Si$_4$O$_5$N$_2$ (amorphous), reaction Si-O + NH3 → Si-NH2 + H-O of one molecule with one Si-O bond, one bond chosen as representative, 1.62 Å long, coordination 3 O + 1 N at the attacked Si and 2 Si at the leaving O, angle at that O 124° | transition-state theory on r²SCAN+rVV10 (remark: not checked against measurements; a learned potential made the glass; may be several orders of magnitude too high; the attacked bond doesn't fully break; no tunnelling or back reaction) | log10(k/s⁻¹) at 25 °C, with the molecule already next to the bond: -30.8 | log10 of the rate in s⁻¹, normalized per bond, at the equilibrium gas loading for 1 bar and 25 °C: -34.3
melt-quenched amorphous InGaZnO$_4$ (quench rate 270 K/ps), O atom (bonded to 2 In and 2 Zn; 2.96 Å from the defect) at interstitial H (charge +1; as a hydroxyl; nearest metals Zn at 2.4 Å, Zn at 2.5 Å, Zn at 2.6 Å, Ga at 2.6 Å and In at 2.6 Å) | LAK on r²SCAN geometries (remark: such values missed their lab check; a learned potential made the glass) | C_Q(¹⁷O): -2.05 MHz
gaseous Co(NMe2), name: (dimethylamido)cobalt | PBE0-D3(BJ)//ωB97X-D3(BJ) (remark: a ground state's spin is unsure; an electronic state is unsure) | E$_{el}$(quintet) − E$_{el}$(triplet): 0.09 eV
the gas-phase dissociative electron attachment e⁻ + InMe2(iPr) → InMe2 + iPr⁻ | PBE0-D3(BJ)//ωB97X-D3(BJ) (remark: not checked against measurements) | 0 K thermochemical threshold energy: 2.53 eV
beta-Si3N4 (P63/m), B on Si's site next to C on Si's site, charge 0, C1 symmetry, local vibrational mode: the 2nd highest of 5 | HSE06 at r²SCAN's lattice (remark: may lie within the host's longitudinal optical band) | ν$_{harm}$: 1178 cm-1
Al(CH3CH(CH2)CH3)2(iPr-amd) adsorbed on Al/Ni-terminated NiAl(110), iPr-amd: N,N'-diisopropylacetamidinate | rev-vdW-DF2 | longest aluminum-carbon bond length in the adsorbate: 2.37 Å | longest C-C bond length in the adsorbate: 1.54 Å | longest aluminum-nitrogen bond length in the adsorbate: 1.95 Å | longest carbon-nitrogen bond length in the adsorbate: 1.46 Å
Si$_2$N$_2$O (amorphous), reaction Si-O + HF → Si-F + H-O of one molecule with one Si-O bond, one bond chosen as representative, 1.61 Å long, coordination 3 O + 1 N at the attacked Si and 2 Si at the leaving O, angle at that O 122° | r²SCAN+rVV10 (remark: barely checked against measurements; a learned potential made the glass; other bonds change too; probably about 0.2 eV too low, to judge by coupled cluster on molecules; the highest of 2 saddles; the attacked bond doesn't fully break) | energy of the transition state with respect to the separated reactants (free molecule and glass): 1.31 eV | transition-state energy above the molecule's lowest state beside the bond: 1.74 eV
clean Si(111)-2×2 with adatoms, band of the Si-H stretch of SiH bonded to four Si (one mode per cell) at the reacting site after the step PH3(g) → PH2* + H* (at an adatom and the nearest rest atom (bare Si and bare Si)), A$_{cell}$ = 1.5 nm² | rev-vdW-DF2 (remark: the product may have lower forms) | average length of the stretching bonds: 1.509 Å
(010)-oriented monoclinic HfO$_2$ between two (001)-oriented TiN electrodes, Ti atom (bonded to 5 N at 2.05 to 2.16 Å; 2.1 Å from the defect's centre; in the electrode's outer plane) at an O vacancy (2.0 Å into the monoclinic HfO2(010) from the electrode's outer plane) in a stack | PBEsol ΔSCF on r²SCAN geometries (remark: atoms' shifts narrowly missed their lab check; one small model of the interface; the stack has a lower, rebuilt form) | Ti 2p3/2 core-electron binding energy (CEBE) from the Fermi level, with one-line calibration to experiment: 455.26 eV | Ti 2p binding energy shift with respect to the average peak position within the electrode without the defect: -0.26 eV | Ti 2p initial-state shift with respect to the average binding energy in the electrode interior of the defect-free stack: -0.33 eV | Ti 2p CLS, final-state part (ref. electrode interior mean, no defect): 0.07 eV
a-SiO$_2$ (free OH termination) + 0.7 HF(ads)/nm² in a rearranged geometry, A = 1.45 nm² per surface cell | HSE06//r²SCAN+rVV10 (remark: a rebuilt layer, which a real surface needn't reach; one patch of a glass that a learned potential made) | surface-modification-induced change in vacuum level relative to the electrostatic potential at the slab center: 0.44 eV
clean Cu(111), Si atom (in ClSi; bonded to Cl, and to 3 Cu of the surface) of reacted SiCl2 (split into ClSi (on Cu) and Cl (on Cu)), 1.14 nm⁻² coverage | PBEsol ΔSCF on r²SCAN+rVV10 geometries (remark: its lab check passed, but had no case like this; other products may be lower) | Si 2p3/2 core-level binding energy (CLBE, Fermi-level reference, aligned to one measured peak): 99.84 eV
beta-Ga2O3 (C2/m), Tc on Ga's site, on the Ga site with 6 O neighbours at a mean 2.00 Å, net spin 3 μB at charge +1 and 2 μB at charge 0 | HSE (remark: the host also self-traps holes; such barriers missed their lab check, and real ones can be far lower) | classical barrier to hole trapping by the defect in charge state 0, from configuration-coordinate curves: 2.27 eV | Marcus-theory energy barrier to hole capture, initial charge 0: 2.16 eV
layered hexagonal (held flat) Al0.75Sc0.25N with Lu on 8.33% of the cation sites, stress-free, one quasi-random Al32Sc12Lu4N48 cell | r²SCAN+rVV10 | crystal volume per cation-sublattice site: 22.18 Å^3 | c/a ratio: 1.254
Si-doped SnO$_2$ (P42/mnm, 2.08% of Sn sites substituted, 5.7×10²⁰ cm⁻³), periodic charge-neutral doping, pristine r2SCAN lattice constants, SOC not included | LAK on r²SCAN geometries (remark: not checked against measurements) | host-band free-carrier count per dopant: 0.00
atomic Br adsorbed on N/Ti-terminated TiN(100) | detailed balance with unit sticking on RPBE//rev-vdW-DF2 (remark: the same calculation in rev-vdW-DF2 missed its lab check on binding energies) | common logarithm of the desorption rate coefficient k$_{des}$ in s⁻¹ at 200 °C: -18.8 | common logarithm of the desorption rate coefficient k$_{des}$ in s⁻¹ at 300 °C: -13.1 | common logarithm of the desorption rate coefficient k$_{des}$ in s⁻¹ at 400 °C: -9.1
wurtzite AlN with 8.33% Zn and 8.33% Ti on the cation sublattice, film orientation (0001), -1% biaxial strain, single quasi-random Al$_{40}$Zn$_4$Ti$_4$N$_{48}$ supercell, mono-domain | r²SCAN+rVV10 (remark: not checked against measurements) | e33: 1.51 C/m2 | e31: -0.65 C/m2 | e15: -0.33 C/m2 | e$_{31}$,f: -1.15 C/m2